Relaxed structures from a DFT study of Fe on Mo's site beside O on S's site in free-standing monolayer 2H-MoS2

They can include metastable forms and reference structures, such as a clean host or a free molecule. Learned potentials proposed many of the starting structures, and made any amorphous part.

A slab (FeMo35OS71, net moment 2 μB), relaxed in HSE06:
108
Lattice="18.902 0 0 -9.451 16.3696 0 0 0 19" pbc="T T F"
S 0 1.947 7.831
S 3.116 1.829 8.02
S 15.786 1.829 8.019
S 4.727 4.548 8.048
S 14.175 4.548 8.048
S -1.592 4.592 8.003
S 1.592 4.592 8.003
S 0 7.314 8.03
S -6.311 12.721 8.049
S 6.311 12.721 8.049
S 9.451 12.679 8.044
S -4.738 15.452 8.038
S 4.738 15.452 8.038
S 6.286 1.822 8.056
S 9.451 1.821 8.066
S 12.616 1.822 8.056
S 7.875 4.541 8.069
S 11.027 4.541 8.069
S -3.157 7.29 8.051
S 3.157 7.29 8.051
S 6.3 7.268 8.068
S 9.451 7.262 8.074
S 12.602 7.268 8.068
S -4.729 10.004 8.064
S -1.578 10.02 8.057
S 1.579 10.02 8.057
S 4.73 10.004 8.064
S 7.872 9.981 8.069
S 11.03 9.981 8.069
S -3.156 12.736 8.06
S 0 12.744 8.061
S 3.156 12.736 8.06
S -7.94 15.459 8.051
S -1.581 15.467 8.062
S 1.581 15.467 8.062
S 7.941 15.458 8.052
Fe 0 0.068 9.5
Mo -1.485 2.757 9.502
Mo 1.485 2.757 9.502
Mo 6.277 0.004 9.6
Mo 9.451 0.004 9.61
Mo 12.625 0.004 9.6
Mo 4.69 2.729 9.589
Mo 7.865 2.722 9.612
Mo 11.037 2.722 9.612
Mo 14.212 2.729 9.588
Mo 6.292 5.447 9.612
Mo 9.451 5.445 9.62
Mo 12.61 5.447 9.612
Mo -3.148 5.461 9.587
Mo 0 5.48 9.554
Mo 3.148 5.461 9.587
Mo -4.724 8.185 9.611
Mo -1.574 8.195 9.596
Mo 1.575 8.195 9.596
Mo 4.724 8.185 9.611
Mo 7.873 8.169 9.62
Mo 11.029 8.17 9.62
Mo -3.155 10.919 9.609
Mo 0 10.924 9.606
Mo 3.155 10.919 9.609
Mo 6.302 10.911 9.612
Mo 9.451 10.887 9.614
Mo 12.6 10.911 9.612
Mo -4.742 13.646 9.599
Mo -1.581 13.649 9.607
Mo 1.581 13.649 9.607
Mo 4.743 13.646 9.599
Mo 7.908 13.6 9.591
Mo 10.994 13.6 9.591
Mo -6.331 16.355 9.565
Mo 6.331 16.355 9.565
O 0 1.949 10.551
S 3.04 1.824 11.093
S 6.262 1.819 11.147
S 12.64 1.819 11.147
S 15.862 1.824 11.093
S -1.542 4.529 11.102
S 1.543 4.529 11.102
S 4.7 4.534 11.146
S 14.202 4.534 11.146
S -3.139 7.27 11.147
S 0 7.273 11.133
S 3.14 7.27 11.148
S -7.983 15.529 11.057
S -4.768 15.469 11.137
S 4.768 15.469 11.137
S 7.983 15.529 11.058
S 9.451 1.817 11.159
S 7.867 4.536 11.163
S 11.036 4.536 11.163
S 6.291 7.264 11.163
S 9.451 7.262 11.169
S 12.611 7.264 11.163
S -4.725 10.005 11.16
S -1.575 10.009 11.151
S 1.575 10.009 11.151
S 4.725 10.005 11.16
S 7.87 9.99 11.164
S 11.032 9.99 11.164
S -6.318 12.742 11.154
S -3.162 12.742 11.151
S 0 12.742 11.154
S 3.162 12.742 11.151
S 6.319 12.743 11.154
S 9.451 12.706 11.159
S -1.59 15.469 11.15
S 1.59 15.469 11.15

A slab (FeMo35OS71, net moment 2 μB), relaxed in HSE06:
108
Lattice="18.902 0 0 -9.451 16.3696 0 0 0 19" pbc="T T F"
S 0 1.879 7.846
S 3.13 1.824 8.018
S 6.295 1.825 8.046
S 12.607 1.825 8.046
S 15.772 1.824 8.018
S 4.731 4.549 8.039
S 14.171 4.549 8.039
S -1.59 4.57 7.996
S 1.59 4.57 7.996
S -3.155 7.279 8.039
S 0 7.296 8.02
S 3.156 7.279 8.039
S -4.724 9.998 8.05
S -1.575 10.008 8.043
S 1.576 10.008 8.043
S -6.28 12.713 8.035
S -3.141 12.727 8.044
S 0 12.733 8.046
S 3.141 12.727 8.044
S 6.28 12.713 8.035
S 9.451 12.737 8.039
S -7.843 15.434 8.003
S 7.843 15.434 8.003
S -4.703 15.453 8.029
S -1.57 15.463 8.047
S 1.57 15.463 8.047
S 4.703 15.453 8.029
S 9.451 1.825 8.055
S 7.877 4.548 8.057
S 11.025 4.548 8.057
S 6.303 7.274 8.055
S 9.451 7.273 8.06
S 12.599 7.274 8.055
S 4.724 9.998 8.05
S 7.876 10 8.052
S 11.026 10 8.052
Fe 0 0.093 9.503
Mo -1.491 2.74 9.501
Mo 1.491 2.74 9.501
Mo 0 5.463 9.547
Mo 6.301 0.003 9.589
Mo 9.451 0.003 9.598
Mo 12.601 0.003 9.589
Mo 4.701 2.731 9.581
Mo 7.869 2.729 9.601
Mo 11.033 2.729 9.601
Mo 14.201 2.731 9.581
Mo -3.148 5.452 9.577
Mo 3.148 5.452 9.577
Mo 6.296 5.454 9.6
Mo 9.451 5.455 9.607
Mo 12.606 5.454 9.6
Mo -4.723 8.181 9.598
Mo -1.574 8.184 9.584
Mo 1.574 8.183 9.584
Mo 4.723 8.181 9.598
Mo 7.875 8.185 9.605
Mo 11.027 8.185 9.605
Mo -6.297 10.909 9.597
Mo -3.148 10.911 9.595
Mo 0 10.913 9.593
Mo 3.148 10.911 9.595
Mo 6.297 10.909 9.597
Mo 9.451 10.918 9.594
Mo -7.846 13.637 9.571
Mo -4.718 13.639 9.586
Mo -1.573 13.642 9.594
Mo 1.573 13.642 9.594
Mo 4.718 13.639 9.586
Mo 7.846 13.637 9.571
Mo -6.289 16.354 9.563
Mo 6.289 16.354 9.563
O 0 1.916 10.553
S 3.06 1.818 11.089
S 6.274 1.821 11.138
S 9.451 1.82 11.147
S 12.628 1.821 11.138
S 15.842 1.818 11.089
S -1.543 4.516 11.097
S 1.543 4.516 11.097
S 4.706 4.538 11.136
S 14.196 4.538 11.136
S -3.14 7.263 11.135
S 0 7.261 11.121
S 3.14 7.263 11.135
S 6.295 7.272 11.15
S 12.607 7.272 11.15
S -4.721 10.001 11.145
S -1.573 9.997 11.139
S 1.573 9.997 11.139
S 4.721 10.001 11.145
S 7.878 10.011 11.148
S 11.025 10.011 11.148
S -6.293 12.736 11.137
S -3.148 12.732 11.141
S 0 12.731 11.142
S 3.148 12.732 11.141
S 6.293 12.737 11.137
S 9.451 12.764 11.117
S -7.881 15.496 11.094
S -4.726 15.464 11.128
S -1.578 15.463 11.142
S 1.578 15.463 11.142
S 4.726 15.464 11.128
S 7.881 15.496 11.095
S 7.87 4.545 11.151
S 11.032 4.545 11.151
S 9.451 7.276 11.154

A slab (FeMo35OS71, net moment 4 μB), relaxed in HSE06:
108
Lattice="18.902 0 0 -9.451 16.3696 0 0 0 19" pbc="T T F"
S -0.02 1.923 7.83
S 3.11 1.821 8.022
S 15.759 1.838 8.03
S 4.722 4.543 8.05
S -1.599 4.601 7.997
S 1.583 4.575 8.005
S 14.164 4.559 8.048
S -3.158 7.293 8.05
S 0.002 7.31 8.03
S -6.287 12.703 8.046
S 9.453 12.692 8.048
S -7.871 15.417 8.036
S -4.713 15.443 8.04
S 4.721 15.453 8.036
S 6.285 1.82 8.058
S 9.444 1.822 8.069
S 12.601 1.826 8.061
S 7.869 4.543 8.07
S 11.019 4.545 8.071
S 3.155 7.283 8.052
S 6.298 7.269 8.069
S 9.446 7.266 8.075
S 12.597 7.273 8.069
S -4.722 9.999 8.063
S -1.572 10.016 8.056
S 1.582 10.017 8.057
S 4.732 10.006 8.066
S 7.872 9.988 8.072
S 11.03 9.985 8.07
S -3.142 12.728 8.059
S 0.006 12.74 8.061
S 3.158 12.735 8.064
S 6.318 12.736 8.056
S -1.573 15.463 8.063
S 1.576 15.466 8.064
S 7.95 15.498 8.082
Mo 1.463 2.736 9.499
Mo -1.516 2.779 9.503
Fe -9.328 16.353 9.517
Mo 6.289 0.001 9.602
Mo 9.45 0.004 9.613
Mo 12.612 0.004 9.604
Mo 15.726 0.012 9.575
Mo 4.686 2.723 9.589
Mo 7.859 2.724 9.614
Mo 11.026 2.727 9.615
Mo 14.194 2.742 9.593
Mo 6.287 5.447 9.613
Mo 9.444 5.449 9.621
Mo -3.156 5.469 9.586
Mo -0.004 5.475 9.554
Mo 3.141 5.451 9.587
Mo 12.601 5.454 9.613
Mo -4.723 8.185 9.612
Mo -1.573 8.192 9.595
Mo 1.575 8.191 9.596
Mo 4.722 8.183 9.612
Mo 7.87 8.173 9.621
Mo 11.025 8.174 9.621
Mo -6.292 10.902 9.613
Mo -3.147 10.913 9.609
Mo 0.005 10.92 9.607
Mo 3.157 10.916 9.61
Mo 6.303 10.917 9.614
Mo 9.454 10.895 9.615
Mo -4.724 13.634 9.601
Mo -1.573 13.644 9.609
Mo 1.581 13.647 9.61
Mo 7.912 13.618 9.596
Mo 11.028 13.583 9.591
Mo 4.743 13.65 9.603
Mo -6.304 16.342 9.567
O -0.03 1.902 10.516
S 7.991 15.561 11.043
S 3.034 1.815 11.091
S 6.259 1.818 11.149
S 12.624 1.824 11.15
S 15.833 1.834 11.096
S -1.551 4.541 11.106
S 1.532 4.511 11.099
S 4.694 4.53 11.146
S 14.192 4.549 11.149
S -3.14 7.273 11.148
S 0.001 7.269 11.132
S 3.137 7.264 11.147
S -7.91 15.482 11.083
S -4.743 15.459 11.14
S 9.443 1.819 11.162
S 7.86 4.538 11.164
S 11.027 4.542 11.165
S 6.288 7.264 11.164
S 9.446 7.267 11.17
S 12.607 7.269 11.164
S -4.718 9.999 11.162
S -1.569 10.003 11.152
S 1.578 10.004 11.152
S 4.727 10.006 11.161
S 7.871 9.996 11.164
S 11.032 9.993 11.165
S -6.295 12.725 11.159
S -3.149 12.733 11.155
S 0.005 12.737 11.157
S 3.163 12.74 11.153
S 9.456 12.716 11.158
S 6.325 12.753 11.155
S -1.583 15.465 11.154
S 1.584 15.467 11.155
S 4.746 15.467 11.151

A slab (FeMo35OS71, charge -1, net moment 3 μB), relaxed in r2SCAN+rVV10:
108
Lattice="19.0338 0 0 -9.5169 16.4837 0 0 0 19" pbc="T T F"
S 0.001 1.948 7.814
S 3.145 1.835 8.019
S 15.889 1.835 8.014
S -1.603 4.616 7.999
S 1.604 4.616 8.001
S 14.272 4.58 8.047
S -3.178 7.338 8.05
S 0 7.358 8.029
S 6.345 12.809 8.049
S 9.517 12.802 8.043
S -7.932 15.557 8.017
S -4.749 15.558 8.041
S 4.749 15.558 8.035
S 7.937 15.559 8.016
S 6.334 1.835 8.059
S 9.515 1.835 8.07
S 12.698 1.835 8.054
S 4.761 4.579 8.053
S 7.929 4.577 8.074
S 11.102 4.577 8.072
S 3.178 7.337 8.053
S 6.345 7.323 8.072
S 9.516 7.32 8.077
S 12.687 7.324 8.07
S -4.759 10.073 8.063
S -1.588 10.084 8.057
S 1.587 10.083 8.057
S 4.758 10.072 8.063
S 7.929 10.063 8.068
S 11.104 10.064 8.069
S -6.345 12.809 8.052
S -3.171 12.819 8.059
S -0.001 12.825 8.06
S 3.169 12.818 8.056
S -1.586 15.57 8.062
S 1.583 15.57 8.059
Fe 0 0.159 9.49
Mo -1.498 2.765 9.5
Mo 1.496 2.765 9.502
Mo 6.336 0.001 9.61
Mo 9.516 0.001 9.619
Mo 12.697 0.001 9.604
Mo 4.725 2.745 9.599
Mo 7.92 2.744 9.624
Mo 11.113 2.744 9.621
Mo 14.307 2.745 9.592
Mo -3.169 5.496 9.592
Mo -0.001 5.511 9.559
Mo 3.168 5.496 9.597
Mo 6.336 5.489 9.624
Mo 9.516 5.489 9.631
Mo 12.697 5.489 9.62
Mo -4.755 8.242 9.619
Mo -1.585 8.246 9.603
Mo 1.584 8.246 9.604
Mo 4.754 8.242 9.621
Mo 7.928 8.237 9.63
Mo 11.105 8.237 9.629
Mo -6.34 10.988 9.619
Mo -3.172 10.991 9.617
Mo 0 10.993 9.614
Mo 3.172 10.991 9.616
Mo 6.34 10.988 9.617
Mo 9.516 10.985 9.618
Mo -4.761 13.736 9.607
Mo -1.587 13.738 9.616
Mo 1.587 13.738 9.614
Mo 4.761 13.736 9.602
Mo 7.947 13.722 9.59
Mo 11.087 13.721 9.592
Mo -6.364 16.458 9.569
Mo 6.364 16.459 9.565
O -0.003 1.957 10.566
S 3.059 1.828 11.103
S 15.971 1.828 11.099
S -1.554 4.549 11.112
S 1.551 4.549 11.114
S -0.001 7.315 11.147
S -7.98 15.623 11.097
S 4.782 15.576 11.145
S 7.979 15.624 11.093
S 6.307 1.831 11.166
S 9.518 1.83 11.176
S 12.727 1.83 11.16
S 4.731 4.564 11.164
S 7.922 4.572 11.182
S 11.113 4.571 11.179
S 14.301 4.564 11.158
S -3.161 7.316 11.162
S 3.159 7.317 11.165
S 6.335 7.321 11.181
S 9.517 7.323 11.186
S 12.698 7.32 11.179
S -4.756 10.074 11.176
S -1.585 10.071 11.168
S 1.584 10.072 11.168
S 4.755 10.076 11.176
S 7.927 10.077 11.177
S 11.105 10.076 11.178
S -6.357 12.832 11.162
S -3.178 12.825 11.169
S 0 12.823 11.171
S 3.178 12.826 11.167
S 6.356 12.834 11.16
S 9.516 12.831 11.162
S -4.783 15.575 11.15
S -1.595 15.571 11.17
S 1.596 15.571 11.167

A slab (FeMo35OS71, charge -1, net moment 3 μB), relaxed in r2SCAN+rVV10:
108
Lattice="19.0338 0 0 -9.5169 16.4837 0 0 0 19" pbc="T T F"
S 0.022 1.899 7.83
S 6.341 1.837 8.046
S 12.712 1.83 8.044
S 15.915 1.83 8.012
S 3.168 1.86 7.999
S -1.585 4.596 7.999
S 1.609 4.605 7.995
S 4.767 4.589 8.039
S 14.285 4.572 8.037
S -3.173 7.331 8.04
S 3.177 7.337 8.038
S 0.002 7.351 8.02
S -1.592 10.085 8.043
S 1.584 10.083 8.044
S -6.361 12.829 8.036
S -3.182 12.828 8.046
S -0.006 12.828 8.046
S 3.166 12.817 8.045
S 6.333 12.798 8.028
S 9.516 12.787 8.033
S 7.958 15.541 8.029
S -8.022 15.601 8.042
S -4.777 15.572 8.02
S -1.593 15.574 8.046
S 1.587 15.57 8.048
S 4.757 15.55 8.023
S 9.523 1.833 8.055
S 7.937 4.576 8.058
S 11.112 4.572 8.058
S 6.347 7.323 8.057
S 9.521 7.318 8.062
S 12.695 7.319 8.056
S -4.764 10.077 8.051
S 4.755 10.068 8.05
S 7.927 10.058 8.056
S 11.106 10.061 8.056
Fe 18.964 -0.001 9.488
Mo -1.455 2.743 9.503
Mo 1.539 2.752 9.502
Mo 3.154 0.037 9.553
Mo 6.324 0.001 9.593
Mo 9.516 0.001 9.604
Mo 7.929 2.743 9.608
Mo 11.122 2.739 9.607
Mo 14.321 2.739 9.584
Mo 4.738 2.757 9.586
Mo -3.16 5.487 9.583
Mo 0.008 5.506 9.554
Mo 3.171 5.502 9.585
Mo 6.344 5.491 9.609
Mo 9.524 5.486 9.616
Mo 12.706 5.484 9.607
Mo -4.753 8.241 9.605
Mo -1.583 8.246 9.591
Mo 1.584 8.247 9.592
Mo 4.754 8.24 9.607
Mo 7.931 8.233 9.615
Mo 11.111 8.233 9.614
Mo -6.347 10.999 9.605
Mo -3.177 10.995 9.602
Mo -0.005 10.995 9.6
Mo 3.169 10.989 9.603
Mo 6.336 10.983 9.606
Mo 9.515 10.975 9.607
Mo -4.779 13.75 9.591
Mo -1.594 13.743 9.6
Mo 1.584 13.738 9.601
Mo 4.76 13.729 9.592
Mo 7.928 13.688 9.58
Mo 11.072 13.723 9.582
Mo 3.19 16.481 9.594
Mo 6.364 16.451 9.557
O 0.01 1.919 10.545
S -8.069 15.681 11.037
S 3.09 1.847 11.108
S 6.317 1.831 11.149
S 12.736 1.827 11.149
S 15.987 1.821 11.094
S -1.54 4.539 11.106
S 1.563 4.547 11.109
S 14.31 4.558 11.148
S -3.157 7.313 11.149
S 0.001 7.316 11.137
S -3.189 12.834 11.15
S -4.811 15.589 11.135
S 4.789 15.566 11.139
S 8.011 15.617 11.053
S 9.524 1.828 11.161
S 4.741 4.575 11.15
S 7.929 4.571 11.166
S 11.121 4.567 11.165
S 3.16 7.32 11.154
S 6.338 7.32 11.166
S 9.522 7.319 11.17
S 12.704 7.316 11.164
S -4.76 10.08 11.159
S -1.589 10.075 11.153
S 1.58 10.073 11.154
S 4.751 10.071 11.163
S 7.925 10.068 11.165
S 11.108 10.072 11.163
S -0.006 12.827 11.156
S 3.173 12.824 11.155
S 6.344 12.822 11.159
S 9.515 12.816 11.152
S -6.369 12.851 11.151
S -1.603 15.575 11.153
S 1.596 15.572 11.153

A slab (FeMo35OS71, charge -1, net moment 1 μB), relaxed in r2SCAN+rVV10:
108
Lattice="19.0338 0 0 -9.5169 16.4837 0 0 0 19" pbc="T T F"
S -6.32 12.805 7.942
S 6.297 12.778 7.935
S 9.517 12.789 7.918
S -7.923 15.546 7.896
S 7.858 15.493 7.863
S 0.02 1.647 8.044
S 6.333 1.846 8.018
S 9.523 1.837 8.02
S 12.717 1.841 8.016
S 3.14 1.885 8.008
S 15.936 1.861 8.02
S -1.566 4.542 8.026
S 1.586 4.556 8.023
S 4.757 4.582 8.017
S 7.933 4.572 8.019
S 11.114 4.569 8.018
S 14.291 4.567 8.015
S -3.163 7.313 8
S 0.001 7.327 7.995
S 3.166 7.317 8
S 6.341 7.311 8.003
S 9.521 7.308 8.001
S 12.7 7.309 8.002
S 7.922 10.048 7.97
S -4.75 10.063 7.984
S -1.586 10.074 7.99
S 1.578 10.072 7.99
S 4.742 10.054 7.983
S 11.112 10.052 7.971
S -3.167 12.827 7.982
S -0.005 12.828 7.992
S 3.152 12.817 7.979
S -4.761 15.59 7.971
S -1.588 15.581 8.001
S 1.583 15.578 8.002
S 4.743 15.572 7.971
Fe 9.452 16.152 9.232
Mo 7.895 13.709 9.449
Mo 3.168 0.04 9.514
Mo 7.931 8.236 9.547
Mo 11.11 8.236 9.546
Mo -6.344 10.992 9.523
Mo -3.174 10.994 9.54
Mo -0.004 10.995 9.546
Mo 3.166 10.989 9.54
Mo 6.336 10.978 9.522
Mo 9.515 10.982 9.504
Mo -7.921 13.737 9.457
Mo -4.769 13.744 9.52
Mo -1.591 13.743 9.547
Mo 1.583 13.739 9.547
Mo 4.752 13.726 9.518
Mo 6.353 16.47 9.508
Mo 6.332 0.002 9.552
Mo 9.516 0.001 9.564
Mo 12.7 -0.001 9.553
Mo -1.448 2.741 9.605
Mo 7.929 2.745 9.575
Mo 11.12 2.741 9.574
Mo 14.317 2.744 9.572
Mo 1.522 2.75 9.593
Mo 4.739 2.759 9.574
Mo -3.162 5.488 9.565
Mo 0.006 5.51 9.565
Mo 3.172 5.5 9.568
Mo 6.345 5.492 9.571
Mo 9.523 5.488 9.569
Mo 12.703 5.486 9.569
Mo -4.752 8.239 9.551
Mo -1.583 8.246 9.551
Mo 1.584 8.246 9.552
Mo 4.753 8.238 9.552
O 0.012 2.121 10.72
S 8.032 15.604 10.91
S -8.085 15.665 10.896
S 9.512 12.846 11.019
S 3.117 1.821 11.121
S 6.328 1.826 11.122
S 9.523 1.827 11.126
S 12.723 1.821 11.122
S 15.956 1.801 11.111
S -1.561 4.591 11.135
S 1.58 4.594 11.137
S 4.752 4.584 11.129
S 7.933 4.578 11.128
S 11.115 4.575 11.126
S 14.297 4.57 11.126
S -3.165 7.329 11.11
S 0.001 7.342 11.114
S 3.168 7.335 11.115
S 6.345 7.334 11.112
S 9.522 7.333 11.109
S 12.696 7.331 11.111
S -4.765 10.085 11.092
S -1.592 10.083 11.101
S 1.584 10.082 11.102
S 4.758 10.078 11.095
S 7.936 10.086 11.08
S 11.098 10.089 11.079
S -6.374 12.849 11.061
S -3.191 12.831 11.089
S -0.005 12.825 11.103
S 3.177 12.822 11.092
S 6.354 12.826 11.061
S -4.8 15.571 11.083
S -1.599 15.568 11.111
S 1.595 15.565 11.11
S 4.788 15.554 11.08

A slab (FeMo35OS71, charge -1, net moment 5 μB), relaxed in r2SCAN+rVV10:
108
Lattice="19.0338 0 0 -9.5169 16.4837 0 0 0 19" pbc="T T F"
S -0.001 1.893 7.823
S 15.891 1.84 8.027
S 3.16 1.851 8.006
S -1.595 4.612 7.996
S 1.6 4.593 8.003
S 4.762 4.586 8.044
S 14.274 4.582 8.043
S -3.175 7.337 8.044
S 3.175 7.333 8.045
S 0.003 7.352 8.024
S -1.586 10.082 8.048
S 1.587 10.081 8.05
S -6.338 12.809 8.039
S 6.342 12.813 8.043
S 9.515 12.797 8.046
S -7.955 15.56 8.039
S -4.752 15.562 8.027
S 4.74 15.55 8.026
S 6.339 1.835 8.052
S 9.517 1.834 8.062
S 12.699 1.833 8.055
S 7.931 4.578 8.064
S 11.104 4.576 8.065
S 6.345 7.325 8.064
S 9.517 7.322 8.069
S 12.69 7.324 8.062
S -4.757 10.072 8.056
S 4.758 10.071 8.058
S 7.927 10.065 8.066
S 11.106 10.064 8.064
S -3.169 12.82 8.051
S 0 12.824 8.052
S 3.168 12.816 8.055
S -1.585 15.57 8.052
S 1.582 15.569 8.055
S 7.975 15.584 8.072
Mo 1.513 2.733 9.502
Mo -1.488 2.77 9.506
Fe -9.445 16.403 9.519
Mo 3.186 0.025 9.562
Mo 9.515 0.001 9.612
Mo 7.924 2.745 9.615
Mo 11.112 2.743 9.615
Mo 4.732 2.752 9.59
Mo 14.306 2.752 9.593
Mo -3.167 5.497 9.588
Mo 0.002 5.506 9.556
Mo 3.166 5.495 9.589
Mo 6.339 5.491 9.614
Mo 9.518 5.49 9.622
Mo 12.698 5.49 9.613
Mo -4.753 8.242 9.611
Mo -1.582 8.246 9.596
Mo 1.585 8.245 9.598
Mo 4.753 8.24 9.614
Mo 7.928 8.237 9.622
Mo 11.107 8.236 9.621
Mo -6.337 10.99 9.612
Mo -3.17 10.99 9.608
Mo 0 10.993 9.607
Mo 3.17 10.987 9.611
Mo 6.337 10.99 9.615
Mo 9.517 10.981 9.615
Mo -4.762 13.738 9.598
Mo -1.586 13.739 9.608
Mo 1.584 13.737 9.61
Mo 4.761 13.734 9.604
Mo 7.931 13.704 9.597
Mo 11.104 13.699 9.59
Mo -3.181 16.481 9.6
Mo 3.177 16.479 9.604
Mo 6.304 16.477 9.574
O -0.019 1.88 10.512
S 3.083 1.84 11.11
S 15.962 1.833 11.1
S 1.552 4.532 11.108
S -1.55 4.554 11.113
S 0.002 7.314 11.141
S -7.988 15.627 11.078
S -4.784 15.578 11.145
S 8.018 15.647 11.053
S 6.314 1.83 11.155
S 9.517 1.83 11.169
S 12.721 1.831 11.157
S 4.735 4.571 11.154
S 7.923 4.573 11.173
S 11.113 4.572 11.172
S 14.301 4.572 11.155
S -3.158 7.318 11.155
S 3.158 7.314 11.158
S 6.335 7.32 11.172
S 9.518 7.322 11.177
S 12.7 7.321 11.171
S -4.752 10.074 11.168
S -1.583 10.071 11.16
S 1.582 10.07 11.161
S 4.753 10.072 11.17
S 7.926 10.073 11.172
S 11.109 10.073 11.171
S -6.345 12.831 11.163
S -3.176 12.826 11.159
S -0.002 12.822 11.165
S 3.173 12.821 11.162
S 6.348 12.831 11.169
S 9.52 12.822 11.16
S -1.596 15.571 11.162
S 1.589 15.57 11.164
S 4.766 15.564 11.161

A slab (FeMo35OS71, charge -1, net moment 3 μB), relaxed in HSE06:
108
Lattice="18.902 0 0 -9.451 16.3696 0 0 0 19" pbc="T T F"
S 0 1.946 7.829
S 3.122 1.82 8.029
S 15.78 1.82 8.029
S -1.593 4.592 8.004
S 1.593 4.592 8.004
S 0 7.311 8.033
S -7.866 15.443 8.025
S -4.711 15.447 8.046
S 4.711 15.447 8.045
S 7.867 15.443 8.026
S 6.291 1.821 8.062
S 9.451 1.821 8.073
S 12.611 1.821 8.062
S 4.728 4.548 8.054
S 7.876 4.545 8.075
S 11.026 4.545 8.075
S 14.174 4.548 8.054
S -3.156 7.289 8.055
S 3.156 7.289 8.055
S 6.301 7.273 8.073
S 9.451 7.27 8.078
S 12.601 7.273 8.073
S -4.725 10.003 8.067
S -1.576 10.016 8.06
S 1.577 10.016 8.06
S 4.725 10.003 8.067
S 7.873 9.993 8.073
S 11.029 9.993 8.074
S -6.3 12.718 8.058
S -3.147 12.73 8.064
S 0 12.737 8.065
S 3.148 12.73 8.064
S 6.3 12.718 8.058
S 9.451 12.708 8.052
S -1.573 15.462 8.067
S 1.573 15.462 8.066
Fe 0 0.146 9.505
Mo -1.491 2.764 9.503
Mo 1.491 2.764 9.503
Mo 6.295 0.001 9.606
Mo 9.451 0.001 9.616
Mo 12.607 0.001 9.606
Mo 4.695 2.728 9.594
Mo 7.867 2.725 9.618
Mo 11.035 2.725 9.618
Mo 14.207 2.728 9.593
Mo -3.147 5.462 9.591
Mo 0 5.479 9.557
Mo 3.148 5.462 9.591
Mo 6.293 5.451 9.616
Mo 9.451 5.451 9.624
Mo 12.609 5.451 9.616
Mo -4.722 8.185 9.615
Mo -1.574 8.192 9.599
Mo 1.574 8.192 9.599
Mo 4.722 8.185 9.615
Mo 7.874 8.178 9.623
Mo 11.029 8.178 9.623
Mo -6.294 10.909 9.616
Mo -3.149 10.914 9.613
Mo 0 10.918 9.611
Mo 3.15 10.914 9.613
Mo 6.294 10.909 9.616
Mo 9.451 10.904 9.616
Mo -4.725 13.64 9.605
Mo -1.575 13.642 9.613
Mo 1.575 13.642 9.613
Mo 4.725 13.64 9.605
Mo 7.892 13.615 9.594
Mo 11.01 13.615 9.594
Mo -6.306 16.34 9.572
Mo 6.306 16.34 9.572
O 0 1.95 10.555
S 3.045 1.817 11.092
S 15.857 1.817 11.092
S -1.543 4.53 11.107
S 1.543 4.53 11.107
S 4.701 4.535 11.149
S 14.201 4.535 11.149
S 0 7.27 11.136
S -7.909 15.506 11.096
S -4.74 15.464 11.143
S 4.74 15.464 11.143
S 7.909 15.506 11.096
S 6.266 1.82 11.152
S 9.451 1.819 11.163
S 12.636 1.82 11.152
S 7.867 4.541 11.167
S 11.035 4.541 11.167
S -3.139 7.269 11.151
S 3.139 7.269 11.151
S 6.292 7.269 11.166
S 9.451 7.27 11.171
S 12.61 7.269 11.166
S -4.721 10.004 11.164
S -1.573 10.003 11.156
S 1.573 10.003 11.156
S 4.721 10.004 11.164
S 7.872 10.002 11.166
S 11.03 10.002 11.166
S -6.31 12.739 11.154
S -3.154 12.735 11.159
S 0 12.734 11.161
S 3.154 12.735 11.158
S 6.31 12.739 11.154
S 9.451 12.733 11.155
S -1.582 15.464 11.158
S 1.582 15.464 11.158
